First-principles data

According to DFT-r2SCAN, an O atom (bonded to 1 In and 4 Zn; to 2 In and 3 Zn without the defect; 2.77 Å from the defect) at interstitial H (charge -1; as H on metal; nearest metals In at 1.9 Å, In at 1.9 Å, In at 3.1 Å, Zn at 3.1 Å and Zn at 3.2 Å) in amorphous In-Zn-O with In:Zn = 1:2 (remark: such values missed their lab check; a learned potential made the glass; usually not the lowest form at this charge) has a NQCC C_Q for ¹⁷O of 3.10 MHz and an asymmetry ηQ of the quadrupole coupling tensor of 0.77. At the HSE06 on r2SCAN geometries level, an O atom (bonded to 2 Ga and 1 Zn at 1.82 to 1.99 Å) in InGaZnO₄ quenched into the amorphous state at 270 K ps⁻¹ (quenched, defect-free, sample ID 4) (remark: such values missed their lab check; a learned potential made the glass) shows a NQCC C_Q for ¹⁷O of 5.65 MHz. According to transition-state theory on optB88-vdW//r2SCAN+rVV10, Hf(NO3)4 adsorbed on a full inhibitor layer of acetic acid (bound by AcOH → C2H3O2* + ½ H2; 6.7 per nm²), less one molecule per cell, on clean (111) facet of Cu (1.48 nm² supercell, gas pressure 10 Pa) (remark: not checked against measurements; with estimated vibrations) has a log10(equilibrium coverage) of the molecularly adsorbed species at 250 °C, as a fraction of sites and with reactions neglected of -5.5. At the DFT (LDA) level, monoclinic (P21/c) ZrO2 with Al on 6.25% of the cation sites, Y on 6.25% of the cation sites and compensating vacancies on 3.12% of the O sites (stress-free, one quasi-random Zr28Al2Y2O62 cell) shows a mean static dielectric constant at fixed strain of 18.8, a minimum principal static dielectric constant (clamped, constant strain) of 16.2, a median principal value of the static relative permittivity tensor, constant strain of 19.6 and a largest principal static relative permittivity ε^S of 20.5. According to ωB97X-D3(BJ), gaseous Zn(nBu)⁺ (singlet, cation of: butylzinc) has a Zn(center)–C(ligand) distance of 1.970 Å. At the transition-state theory on rev-vdW-DF2//r2SCAN+rVV10 level, the reaction Ru(tmm)(CO)3 → Ru(tmm)(CO)2* + CO (Ru(tmm)(CO)3 = tricarbonyl(trimethylenemethane)ruthenium) at a full inhibitor layer of butylphosphonic acid (bound by BuPO3H2 + OH* → PC4H10O3* + H2O; 5.4 per nm²), less one molecule per cell, on a-Al₂O₃ (7.2 OH/nm²) (1.11 nm² supercell, gas pressure 10 Pa) (remark: not checked against measurements; a structure isn't fully relaxed; from a constrained structure, not a true saddle; one patch of a glass that a learned potential made; other bonds change too; the reference layer relaxed to a lower form; the slab has a lower form; with estimated vibrations) shows a base-10 logarithm of the unimolecular rate constant from the adsorbed state in s⁻¹ at 250 °C of -49.3. At the rev-vdW-DF2 level, the elementary step SiClF* + * → SiCl* + F* on C54-TiSi₂(111) with Si termination (remark: this method missed its lab check) shows an activation barrier relative to the adsorbed reactant of 0.85 eV. According to PBEsol + Boltzmann transport with a constant relaxation time, Ta₃SnS₆ [P6₃/mcm] (after r2SCAN structural relaxation) (remark: the same calculation in r2SCAN missed its lab check on Hall coefficients for a constant mean free path; so anisotropic that a polycrystal's value can lie far from the mean) has an ordinary RH at 295 K (H ∥ a, low-field limit, negative if electron-like) of 7.01 ×10⁻¹⁰ m³/C, an ordinary Hall coefficient R0 in the low-field limit (T = 295 K, H ∥ c, negative for electrons) of 14.3 ×10⁻¹⁰ m³/C and a low-field ordinary Hall constant at 295 K, averaged over field directions (positive if hole-like) of 9.45 ×10⁻¹⁰ m³/C. At the r2SCAN+rVV10 level, GaN(0001) with 75% of the surface Ga atoms terminated by OH and 25% by H₂O, after adsorption of 1.9 HCl/nm² (1.05 nm² surface cell) (remark: a rebuilt layer, which a real surface needn't reach; the polar slab has an unscreened field; the starting surface has a lower form) shows a mean atoms-in-molecules (AIM) charge by Bader partitioning for added H with N coordination number 1 of 0.38 e and a mean H-N bond length for added hydrogen bonded to 1 N of 1.018 Å. At the transition-state theory on optB88-vdW//r2SCAN+rVV10 level, the reaction Hf(NMe2)4 → HfC8H24N4(H)* (in which the surface's O-H bond parts, with what it took from the surface in brackets; Hf(NMe2)4 = tetrakis(dimethylamido)hafnium) at a full inhibitor layer of aniline (bound by aniline + OH* → C6H6N* + H2O; 4.2 per nm²), less one molecule per cell, on a-HfO₂ (6.7 OH/nm²) (1.19 nm² supercell, gas pressure 10 Pa) (remark: not checked against measurements; from a constrained structure, not a true saddle; one patch of a glass that a learned potential made; the product can fall back, so it assumes a further step that takes 1 s; with estimated vibrations) shows a base-10 logarithm of the per-site net rate in s⁻¹ at 150 °C, assuming no competing reactions of -4.7, a base-10 logarithm of the per-site net rate in s⁻¹ at 250 °C, assuming no competing reactions of -7.8 and a base-10 logarithm of the per-site net rate in s⁻¹ at 350 °C, assuming no competing reactions of -9.9. At the optB88-vdW//rev-vdW-DF2 level, the reaction Mo(HN(CH3)2)(N(CH3)2)2(NH)* → Mo(N(CH3)2)2(NH)* + HN(CH3)2* on Mo/N-terminated β-Mo2N(001) (remark: the same calculation in rev-vdW-DF2 missed its lab check; the barrier may be too low, as DFT didn't follow the whole path) shows an activation barrier relative to the adsorbed reactant of 0.84 eV. At the DFT-HSE06 level, Pb-doped tetragonal (P42/nmc) Hf₀.₅Zr₀.₅O₂ with Pb on 3.12% of cation sites and compensating vacancies on 1.56% of O sites (σ = 0, single SQS configuration, Zr₁₆Hf₁₅PbO₆₃) (remark: not checked against measurements; the tetragonal cell is distorted, and is tetragonal only on average) shows a shortest cell edge in the pseudocubic setting of 5.095 Å, an intermediate edge length of the pseudocubic cell of 5.096 Å and a longest pseudocubic lattice constant of 5.229 Å. At the DFT-HSE06 level, a vacancy of Si in 3C-SiC [F-43m] (3C polytype, charge +1, spin 1/2, about C2v symmetry, nucleus: Si with 4 C at 1.85 to 1.90 Å, 1.85 Å from the atom with the most spin, mean of 6 alike) (remark: a lower, rearranged state exists; the state is in doubt; may be spin-contaminated; the isotropic part lacks core polarization) shows a smallest-magnitude principal value of the ²⁹Si hyperfine tensor of 27.6 MHz, a ²⁹Si principal hyperfine coupling constant (intermediate in magnitude) of 28.4 MHz and a ²⁹Si principal hyperfine coupling constant of largest magnitude of 30.6 MHz. At the transition-state theory on optB88-vdW//r2SCAN+rVV10 level, MoO2Br2 adsorbed on clean (0001) facet of Ru (1.01 nm² supercell, gas pressure 10 Pa) (remark: not checked against measurements; the adsorbed molecule has a nearly broken bond) shows a log10(equilibrium coverage) of the molecularly adsorbed species at 250 °C, as a fraction of sites and with reactions neglected of 0.0. At the ωB97M-V//PBE0-D3(BJ) level, the gas-phase reaction AlH2(NMe2) → AlH + HNMe2 (remark: not checked against measurements) shows a reaction enthalpy ΔHr at T = 298 K of 208.8 kJ/mol, a free energy change ΔG for the reaction at 298 K, 1 bar of 165 kJ/mol, a free energy change ΔG for the reaction at 500 K, 1 bar of 136 kJ/mol and a free energy change ΔG for the reaction at 700 K, 1 bar of 108 kJ/mol. According to HSE06 + Boltzmann transport with a constant mean free path, ZnLiGe [P6̄m2] (after r2SCAN structural relaxation) (remark: the same calculation in r2SCAN missed its lab check; so anisotropic that a polycrystal's value can lie far from the mean) has an ordinary RH at 295 K (H ∥ a, low-field limit, negative if electron-like) of 10.6 ×10⁻¹⁰ m³/C, an ordinary Hall coefficient R0 in the low-field limit (T = 295 K, H ∥ c, negative for electrons) of 4.85 ×10⁻¹⁰ m³/C and a low-field ordinary Hall constant at 295 K, averaged over field directions (positive if hole-like) of 8.67 ×10⁻¹⁰ m³/C. According to DFT-r2SCAN, an In atom (bonded to 6 O; 2.91 Å from the defect) at interstitial H (charge +1; as a hydroxyl; nearest metals Zn at 2.3 Å, Zn at 2.5 Å, In at 2.5 Å, In at 2.7 Å and In at 2.9 Å) in amorphous In-Ga-Zn-O (In:Ga:Zn = 5:1:6) (remark: such values missed their lab check, which had only other elements; a learned potential made the glass) has a ¹¹⁵In quadrupole coupling C_Q (eQV_zz/h) of 150 MHz and an asymmetry ηQ of the quadrupole coupling tensor of 0.39. At the a mean-field microkinetic model on rev-vdW-DF2 (worse than guessing on published processes) level, thermal MoSi₂ ALD on the Si termination of hexagonal MoSi₂(101̄1) with MoO₂Cl₂ in the first half-cycle and SiH₄ in the second (doses: 10 Pa for 2 s then 100 Pa for 10 s, with 5 s purges) (remark: this model missed its lab check; some by-products' volatility is assumed; saturation is unsure, as dense layers rebuild the surface; no growth of MoSi2, with solid SiO2 favoured; that may be false, as this functional puts deposition too far uphill) shows a net number of Mo atoms deposited per unit area per cycle at 300 °C of 0.00 atoms/nm², a net number of Si atoms deposited per unit area per cycle at 300 °C of 0.00 atoms/nm², a net number of Mo atoms deposited per unit area per cycle at 400 °C of 0.00 atoms/nm² and a net number of Si atoms deposited per unit area per cycle at 400 °C of 0.00 atoms/nm². According to r2SCAN+rVV10, the band of the bend of SiH bonded to two Cl and O (mixed with the skeletal bend at SiH bonded to two Cl and O; the higher in wavenumber of 2 such; one mode per cell) at the reacting site before the step O-SiHCl2* + H2O → O-SiHCl(OH)* + HCl (earlier: SiHCl3 binds at O-H and loses Cl as HCl) on amorphous SiO2 with 4.1 OH per nm² (1.5 nm² cell) (remark: not checked against measurements; one small patch, and a learned potential made the glass) has an IR band intensity per simulation cell (electric field along the surface normal) of 6.3 km/mol. At the r2SCAN with a full core hole level, an O atom (neighbours In at 2.08 Å (which has 6 O), In at 2.12 Å (5 O), In at 2.13 Å (5 O)) in amorphous In-Ga-Zn-O (In:Ga:Zn = 4:1:1) (quenched structure 3, no defects, broadening of 1 eV, energy axis shifted so the ZnO peak matches experiment) (remark: not checked against measurements; a learned potential made the glass) shows a maximum cross-section σ_max of the 1st of 3 O K-edge absorption peaks of 1.00 Mb, an O K-edge XANES peak height (absolute cross section, 2nd of 3 peaks) of 0.68 Mb and a σ_abs at the 3rd of 3 O K-edge peaks of 0.41 Mb. According to optB88-vdW//r2SCAN+rVV10, the reaction O-H* + Ru(PhEt)(Et-chd) → O-Ru(Et-chd)(PhEt·H)* (Ru(PhEt)(Et-chd) = (1-ethyl-1,4-cyclohexadiene)(ethylbenzene)ruthenium) on hydroxylated m-ZrO₂(1̄11) surface (4.5 bridging OH/nm²) (1.33 nm² supercell) (remark: r2SCAN+rVV10 missed its lab check on barriers; a higher saddle may lie on the way; a lower path may exist) has a barrier height measured from the adsorbed state of 2.09 eV and an ETS relative to the separated reactants of 0.90 eV. According to rev-vdW-DF2, Ta(NH₃)F₃(ads) → TaF₃(ads) + NH₃(ads) on ε-TaN(101̄1) (N termination) (remark: this method missed its lab check) has an activation barrier relative to the adsorbed reactant of 0.37 eV. According to transition-state theory on rev-vdW-DF2//r2SCAN+rVV10 (no better than guessing on published processes), the initial uptake of tricarbonyl(trimethylenemethane)ruthenium after the inhibitor trimethoxy(propyl)silane (100 Pa; a layer with a one-molecule gap in each cell wherever it stays) on bare Ru(0001) versus amorphous TiO2 with 4.1 OH per nm² (precursor at 10 Pa) (remark: this method missed its lab check on sticking probabilities; first steps on ideal surfaces, not a film's selectivity; one patch of a glass that a learned potential made; this approach missed its lab check on selectivity; uptake on Ru(0001) may be too high) has a lg of the substrate-to-substrate uptake rate ratio, Ru(0001) divided by TiO₂, T = 150 °C of 12.7. At the DFT-PBEsol level, Au_5/1T-HfS₂ (monolayer) (before reaction with the surface) (remark: the same calculation in r2SCAN+rVV10 missed its lab check; the flat form isn't level) shows an energy of the heaped or upright form less the flat-lying form of -0.56 eV. At the binary-encounter-Bethe (BEB) theory on Hartree-Fock orbitals with an ωB97M-V threshold level, gaseous SnCl3(NSi2H6) (name: trichloro(disilylamido)tin) (remark: not checked against measurements) shows a kiz (Maxwellian, Te = 2 eV) of 3e-16 m³/s, a kiz (Maxwellian, Te = 3 eV) of 3.1e-15 m³/s, a kiz (Maxwellian, Te = 5 eV) of 2.5e-14 m³/s and a kiz (Maxwellian, Te = 10 eV) of 1.4e-13 m³/s. According to DFT-PBEsol, Bi-doped rutile TiO₂ with 2 Bi replacing Ti and 1 O vacancy per 12 formula units (most favorable arrangement found, cell and ions relaxed, space group Pm, axes referred to ideal rutile, a ≤ b) (remark: not checked against measurements; the rutile cell is partly reconstructed; the rutile cell can't hold a distortion that may lower it) has an a-axis lattice constant of 4.667 Å, a b-axis length of 4.667 Å, a lattice parameter c of 3.149 Å, a V_cell/Z of 33.97 Å³ and a largest departure of a unit-cell angle from 90° of 4.7 °. According to HSE06-D3(BJ)//r2SCAN+rVV10, the reaction Ge-H* + BuSH → Ge-SBu* + H2 (BuSH = butanethiol) on Si0.5Ge0.5(100), with OH on each dimer's Si and H on its Ge, on alternate sides of the row (1.22 nm² supercell) (remark: not checked against measurements; one random arrangement of the alloy) has an energy change of reaction from isolated reactants to adsorbed products of -0.92 eV, a reaction energy including product desorption, relative to the separated reactants of -0.85 eV and an energy required to desorb the gaseous product of 0.07 eV. At the r2SCAN+rVV10 level, Ca/Zr co-substituted wurtzite AlN with cation-site fractions of 16.7% Ca and 16.7% Zr (σ = 0, single SQS configuration, Al₃₂Ca₈Zr₈N₄₈) shows a stiffened longitudinal acoustic velocity along c of 8.20 km/s. At the PBEsol (partly with r2SCAN force constants) + T-matrix and Boltzmann transport level, Si at an interstitial site in diamond (carbon) (neutral charge state, spin magnetic moment 2 μB) (remark: the same calculation in r2SCAN missed its lab check; leaves out scattering by the defect's spin or reorientation; rough, as it's largely extrapolated to long waves; from a small supercell, whose images affect the defect strongly) shows a lattice thermal conductivity κL (300 K, 1e21 defects/cm³) of 200 W/(m·K). At the rev-vdW-DF2 level, the reaction acac* → CH3C(CH)O* + CH3CO* on Ir(211) (acac: acetylacetonate) shows a dTS(C–C) of the breaking bond of 2.10 Å, a magnitude of the TS imaginary frequency with the slab atoms held fixed of 263 cm⁻¹, a Bader charge on the adsorbate in the transition state (net) of -0.63 e and a ZPE(TS) − ZPE(reactant state) of -0.05 eV. According to transition-state theory on rev-vdW-DF2//r2SCAN+rVV10, the reaction O-H* + Ru(dmbd)(CO)3 → O-Ru(CO)3(dmbd·H)* (Ru(dmbd)(CO)3 = tricarbonyl(2,3-dimethylbutadiene)ruthenium) on amorphous MoO3 with 4.1 OH per nm² (a model of molybdenum's native oxide) (1.46 nm² cell, gas at 10 Pa) (remark: this method missed its lab check on sticking probabilities; a lower path may exist; a structure isn't fully relaxed; an electron probably moves on adsorption; one patch of a glass that a learned potential made; the path was followed in a higher electronic state; the product can fall back, so it assumes a further step that takes 1 s) has a base-10 logarithm of the per-site net rate in s⁻¹ at 150 °C, assuming no competing reactions of -4.9, a base-10 logarithm of the per-site net rate in s⁻¹ at 250 °C, assuming no competing reactions of -6.8, a base-10 logarithm of the per-site net rate in s⁻¹ at 350 °C, assuming no competing reactions of -8.1 and a base-10 logarithm of the per-site net rate in s⁻¹ at 450 °C, assuming no competing reactions of -9.0. According to r2SCAN+rVV10, the band of the rock of NH2 bonded to Si (2 modes per cell) at the reacting site before the step N-H* + SiMe2(NMe2)2 → N-SiMe(NMe2)2* + CH4 on β-Si3N4(0001) with 6.0 NH2 and 6.0 NH per nm² (1.5 nm² cell) (remark: not checked against measurements; less sure, as it couples to atoms that were held) has an IR band intensity per simulation cell (electric field along the surface normal) of 6.3 km/mol.